{"compound": "CoAg2Cu", "space_group": "P4/mmm, no. 123", "method": "BEEF-vdW", "remark": "doubtful", "mean Fermi velocity [10⁵ m/s]": 3.308, "spin polarisation near the Fermi level [%]": -64.90}
{"compound": "GaAs5", "space_group": "Cc, no. 9", "method": "LDA", "calculated band gap [eV]": 0.2}